According to ωB97M(2) with measured sublimation enthalpies and rev-vdW-DF2's formation energy of the solid, the reaction MoF6(g) + 2 SiCl4(g) + 7 H2(g) → MoSi2(s) + 8 HCl(g) + 6 HF(g) (remark: the same calculation in ωB97M-V missed its lab check) has a reaction enthalpy at 298 K of 4.25 eV. At the optB88-vdW on rev-vdW-DF2 geometries level, an ordered monolayer of the silanetriol C12H28O3Si (O-H* + R-Si(OH)3 → O-Si(OH)2R* + H2O, R = dodecyl) on hydroxylated α-phase Al2O3 (1-102) bearing 4.1/nm² terminal OH and 4.1/nm² bridging OH (4.11 molecules per nm², 1 per cell) (remark: this kind of calculation missed its lab check; such changes were mostly too negative; the silanes aren't cross-linked; protons moved, so the layer isn't quite the equation's product) shows a change in work function on coating (the step in the vacuum level, with no band bending) of 1.03 eV. At the r²SCAN level, an O atom (bonded to 3 Ga; 3.05 Å from the defect) at an O vacancy holding two H (charge 0; as two H on metals; the missing O was bonded to 2 Ga and 1 Zn; nearest metals Ga at 2.0 Å, Zn at 2.0 Å, Ga at 2.3 Å, Ga at 3.2 Å and Ga at 3.2 Å) in amorphous Ga-Zn oxide (Ga:Zn = 2:1) (remark: such values missed their lab check; a learned potential made the glass; the sign means little, as η is near 1) shows a quadrupole coupling C_Q of ¹⁷O of -4.64 MHz and a field-gradient asymmetry η of 0.92. According to r²SCAN, the hydrogen–sodium complex (H(i)–Na(Sn)) in tetragonal stannous oxide (charge 0, C1 symmetry, local vibrational mode: the 3rd highest of 3, a bend or wag of H across its bond to O) has an isotope shift of the harmonic wavenumber (D in place of the defect's H) of -201.3 cm-1, a harmonic H/D wavenumber ratio (D in place of the defect's H) of 1.352 and an isotope shift of the harmonic wavenumber (¹⁸O in place of ¹⁶O at an O 0.98 Å from the defect's H) of -1.9 cm-1. According to r²SCAN+rVV10, the band of the bend of OH bonded to Si (the higher in wavenumber of 2 such; one mode per cell) at the reacting site after the step Zn-O-H* + Hf(NMe2)4 → Zn-O-Hf(NMe2)3* + HNMe2 (earlier: ZnMe2 binds at O-H and loses Me as CH4, then H2O replaces the grafted group's Me with OH, releasing CH4) on α-cristobalite SiO2(101) with a single-silanol density of 4.9 nm⁻² (1.6 nm² cell) (remark: not checked against measurements; the product may have lower forms) has an infrared intensity (per cell, field normal to the surface) of 26 km/mol. At the r²SCAN+rVV10 level, the band of the O-H stretch of hydrogen-bonded OH bonded to two Hf (2 modes per cell) at the reacting site before the step O-H* + SiCl4 → O-SiCl3* + HCl on hydroxylated monoclinic HfO2(-111), with 2.3 terminal OH and 2.3 bridging OH per nm² (1.3 nm² cell) (remark: not checked against measurements) shows an infrared intensity (per cell, field normal to the surface) of 75 km/mol. According to rev-vdW-DF2//r²SCAN+rVV10, the ligand transfer F* + SnCl4 → Cl* + SnFCl3, which hands Cl to a top Sc atom (originally bonded to 5 F) on ScF3(100) at its fivefold site (1.62 nm² cell) (remark: not checked against measurements) has an adsorption energy before reaction (negative if bound) of -1.17 eV and a reaction energy (from the separated reactants to the separated products) of 0.46 eV. According to HSE, ruthenium on the silicon site in 4H-carborundum (4H polytype, charge +1, spin 1/2, on the hexagonal site of Si, about C1 symmetry, nucleus: Si with 4 C at 1.88 to 1.91 Å, 3.1 Å from the atom with the most spin) (remark: sensitive to the k-mesh; the isotropic part lacks core polarization) has an isotropic ²⁹Si hyperfine coupling a of -28.3 MHz and an axial ²⁹Si hyperfine coupling b (A∥ = a + 2b) of -4.21 MHz. At the HSE level, the F-decorated V_N near the interface between Al2SiO5 and GaN(0001) (1.5 Å into the GaN from interface 1, the Ga face, (0001), of GaN against Al2SiO5) (remark: one site in one model; its depth differs with its charge; not checked against measurements) shows a binding energy (positive if bound) relative to interstitial F 5.1 Å into the GaN (Fermi level at the CBM of GaN) of 2.61 eV. At the rev-vdW-DF2 level, HCOOH(a) → HCO(a) + OH(a) on Mo(321) precovered with 2.7 × 10¹⁴ CH2CHCH2/cm² (1.11 nm² cell) shows a C-O distance in the transition state (breaking bond) of 1.70 Å, a magnitude of the transition state's imaginary frequency (rigid slab) of 302 cm-1, a net Bader charge on the adsorbate in the transition state of -1.19 e and a zero-point correction to the forward barrier of -0.03 eV. According to RPBE//rev-vdW-DF2, CH2C(C)NH2* dissociation to CHC(C)NH2* + H* on the CoSi2(110) surface exposing both Co and Si has an activation barrier from the adsorbed reactant of 0.32 eV. At the r²SCAN+rVV10 level, FE PbZr0.5Ti0.5O3 (tetragonal, P4mm, (001) orientation) contacted on both sides by TiN(001) electrodes shorted together (17 cation planes thick, ending in (Zr,Ti)O2, ordered alloy, rock-salt TiN strained to fit the film, abrupt single-domain model) (remark: not checked against measurements; the electrode is strained by up to 5.5%; carriers spilled into the film in r2SCAN+rVV10, so barriers and fields reflect a pinned band edge, not the interface) shows an out-of-plane electric field in the film (negative if it opposes the polarization) of -1.7 MV/cm. According to r²SCAN with HSE06 band edges, interstitial tantalum in Ga3AlP4 (P-43m, cubic) (an ordered alloy) (remark: a lower state may be missing; a further charge may be stable) has a lowest stable charge of -1 e. According to ωB97M(2) with measured sublimation enthalpies, the reaction Ir(CH2CHCH2)(CO)3(g) + 1/2 O3(g) → Ir(s) + CH2CCH2(g) + 3 CO(g) + 1/2 O2(g) + 1/2 H2O(g) (remark: the same calculation in ωB97M-V missed its lab check) has a reaction enthalpy at 298 K of 1.06 eV. According to rev-vdW-DF2 on r²SCAN+rVV10 geometries, the reaction S-S + CH3OH → S-OCH3 + H-S of one molecule with one S-S bond in GeS2 with an amorphous structure (at one 2.05 Å bond picked as typical, with the attacked S bonded to 1 S and 1 Ge, and the leaving S to 1 S and 1 Ge at an angle of 93° to the bond) (remark: barely checked against measurements; a learned potential made the glass; probably about 0.2 eV too low, to judge by coupled cluster on molecules; the highest of 2 saddles) has a transition-state energy (relative to the free gas and the empty glass) of 1.88 eV and an activation barrier (from the molecule's lowest state beside the bond) of 2.15 eV. According to r²SCAN+rVV10 with HSE06 band edges, Si on Sb's site in GaAlSb2 (P-4m2) (an ordered alloy, in the growth that favours it most, with chemical potentials relative to the elements of 0 eV for Si and -0.41 eV for Sb) (remark: not checked against measurements) has a formation energy with Fermi level at valence band top (charge -1) of 0.93 eV and a formation energy with Fermi level in mid gap of 0.38 eV. According to r²SCAN+rVV10, the band of the Ru-F stretch of F bonded to Ru and W (mixed with the skeletal bend at W bonded to five F and three Ru; one mode per cell) at the reacting site after the step WF6 → WF5* + F* on uncovered (0001) face of ruthenium (1.0 nm² cell) (remark: the product may have lower forms) has a mean length of the stretching bonds of 2.255 Å, a Cartesian force constant between the bond's two atoms (along the bond) of 2.2 eV/Å² and a share of the named motion in the band of 71 %. According to HSE06 on r²SCAN geometries, an O atom (bonded to 3 In; 3.21 Å from the defect) at an O vacancy (charge 0; the missing O was bonded to 3 In and 1 Ga; nearest metals In at 1.7 Å, In at 2.0 Å, Ga at 2.4 Å, In at 2.7 Å and In at 3.6 Å) in non-crystalline In-Ga oxide of metal composition In:Ga = 3:1 (remark: such values missed their lab check; a learned potential made the glass) has a quadrupole coupling C_Q of ¹⁷O of 5.32 MHz. According to optB86b-vdW on r²SCAN geometries, rhodium on the silicon site in tantalum disilicide (TaSi2) (P6_222, hexagonal) (rich limits set by the pure elements or spontaneous vacancies, ignoring other compounds) (remark: not checked against measurements) has a solution energy (Ta-rich, Rh from bulk Rh) of -0.06 eV and a solution energy (Si-rich, Rh from bulk Rh) of 0.62 eV. According to r²SCAN+rVV10 on rescaled r²SCAN geometries, F bound to the Ti vacancy in titanium diboride (TiB2) (P6/mmm, hexagonal) (F next to 1 B, including the vacancy's formation, F taken from F2 gas, removed Ti referred to the pure element) (remark: not checked against measurements) has a solution energy (without zero-point energy) of 5.87 eV and a solution energy (with zero-point energy from r2SCAN) of 5.91 eV. According to binary-encounter-Bethe (BEB) theory on Hartree-Fock orbitals with an ωB97M-V threshold, gaseous GeCl3Br (name: bromotrichlorogermane) (remark: this method missed its lab check) has a peak total electron-impact ionization cross section of 15.2 Å². According to HSE, cadmium on the tin site in rutile stannic oxide (P4_2/mnm, tetragonal) (charge 0, spin 1, about D2h symmetry, nucleus: Sn with 6 O at 2.04 to 2.07 Å, 2.04 Å from the atom with the most spin, mean of 2 alike) (remark: the isotropic part lacks core polarization) has an isotropic ¹¹⁹Sn hyperfine coupling a of 158 MHz and an axial ¹¹⁹Sn hyperfine coupling b (A∥ = a + 2b) of 0.61 MHz. At the HSE06-D3(BJ)//r²SCAN+rVV10 level, the etch step (*Ge)(*GeF)2GeF + HCl(g) → (*Ge)(*GeF)GeClF + *GeHF (HCl breaking the Ge-Ge chain bond) on Ge(110), with one F on each top Ge atom (1.36 nm² cell) (remark: its k-points omit Γ, so the gap may be too wide) shows a computed gap of the thin slab with its surface states (before the step) of 2.43 eV, a highest occupied level of the slab (before the step, relative to vacuum) of -7.84 eV, a lowest unoccupied level of the slab (before the step, relative to vacuum) of -5.41 eV, a computed gap of the thin slab with its surface states (at the transition state) of 1.80 eV and a computed gap of the thin slab with its surface states (with the products adsorbed) of 2.33 eV. At the HSE level, a missing silicon atom near the interface of pseudomorphic Si0.5Ge0.5 on Si(001) (7.5 Å into the Si from interface 1, at a site bonded to 4 Si) (remark: one site in one model; one charge is only metastable; this method missed its lab check) shows a vertical level above valence band of Si0.5Ge0.5 (charge +1 to 0) of -0.19 eV, a relaxation energy after the vertical transition (charge +1 to 0) of 0.17 eV and a mass-weighted displacement ΔQ between the charge states (+1/0) of 5.6 amu^½ Å. According to DD-PBE0 on HSE06 geometries, the zinc–calcium complex (Zn(Ga)–Ca(Ga)) in gallium(III) nitride (GaN) (charge -1, spin 1/2, about Cs symmetry, nucleus: Ga with 4 N at 1.91 to 1.96 Å, 3.42 Å from the atom with the most spin, mean of 2 alike) (remark: the isotropic part lacks core polarization) has an isotropic ⁶⁹Ga hyperfine coupling a of -7.96 MHz and an axial ⁶⁹Ga hyperfine coupling b (A∥ = a + 2b) of 0.39 MHz. According to transition-state theory on r²SCAN+rVV10 with rev-vdW-DF2's prefactor, a lone tin adatom on otherwise adsorbate-free β-Mo2N(001) (remark: this method missed its lab check on barriers; the slab's magnetism may be an artefact) has a rate per path of hopping in the easiest direction (25 °C) of 6.7e-07 s⁻¹, a rate per path of hopping in the easiest direction (100 °C) of 0.0038 s⁻¹, a rate per path of hopping in the easiest direction (250 °C) of 72 s⁻¹ and a rate per path of hopping in the easiest direction (400 °C) of 17000 s⁻¹. At the r²SCAN ΔSCF on r²SCAN+rVV10 geometries level, a Si atom (in Cl5Si2; bonded to 2 Cl and Si, and to O of the surface) of the adsorbed product of the step O-H* + Si2Cl6 → O-Si(SiCl3)Cl2* + HCl (SiCl3 = trichlorosilyl) on TiN(111), with a full layer of O in the places of the next N, and H on one O in three (coverage 1.08 per nm²) (remark: not checked against measurements; an idealized termination; the product may have lower forms) shows a core-level Si 2p3/2 binding-energy shift (relative to Si bonded to 3 Cl and Si in gaseous Si2Cl6, after adding the adsorbate-free surface's work function) of -2.68 eV, an initial-state part of the Si 2p3/2 shift (relative to Si bonded to 3 Cl and Si in gaseous Si2Cl6, after adding the adsorbate-free surface's work function) of -1.07 eV and a final-state (screening) part of the Si 2p3/2 shift (relative to Si bonded to 3 Cl and Si in gaseous Si2Cl6, after adding the adsorbate-free surface's work function) of -1.61 eV. At the r²SCAN on HSE06 geometries level, the silicon–silicon complex (Si(Zr)–Si(Zr)) in m-zirconium oxide (charge -1, spin 1/2, about C1 symmetry) (remark: this charge is never the stable one) shows a net spin on all the O atoms of 0.30 electrons, a net spin on all the Si atoms of 0.01 electrons and a net spin on all the Zr atoms of 0.68 electrons. At the HSE06-D3(BJ)//r²SCAN+rVV10 level, the etch step SOCl2(g) → Cl (on 1 Mg) + SOCl (on 2 Mg and 1 O), with the surface's Mg-O parted (SOCl2 breaking its S-Cl bond) on bare MgO(100) slab (1.41 nm² cell) shows a computed gap of the thin slab with its surface states (before the step) of 4.87 eV, a highest occupied level of the slab (before the step, relative to vacuum) of -6.11 eV, a lowest unoccupied level of the slab (before the step, relative to vacuum) of -1.24 eV, a computed gap of the thin slab with its surface states (at the transition state) of 2.77 eV and a computed gap of the thin slab with its surface states (with the products adsorbed) of 3.39 eV. According to r²SCAN, interstitial carbon in Ti2AlN (P6_3/mmc, hexagonal) (most stable site, C takes a site of N and pushes that atom out, C next to 6 Ti, host N displaced off the lattice sites) (remark: rough, from a coarse k-mesh) has a relaxation volume of 5.2 Å³. At the PBEsol on r²SCAN geometries level, gallium diffusing interstitially in pentatitanium trisilicide (Ti5Si3) (P6_3/mcm, hexagonal) (remark: not checked against measurements) shows a migration barrier (along [001]) of 1.91 eV, a upper bound on the migration barrier (in all three dimensions) of 4.56 eV, a solution energy at the highest saddle (against bulk Ga) of 2.29 eV, an energy of the true interstitial above the lowest form, where it takes a host atom's site of 0.15 eV and a migration barrier as a true interstitial, never resting on a host atom's site of 1.76 eV. According to r²SCAN+rVV10, Mn2 adsorbed on clean wurtzite ZnO(10-10) (lowest form found, unreacted with the surface) (remark: this method missed its lab check; the intact adatom is only metastable) has a binding energy per atom against isolated adatoms (positive if bound) of 0.25 eV and an energy to detach one atom as an isolated adatom of 0.50 eV.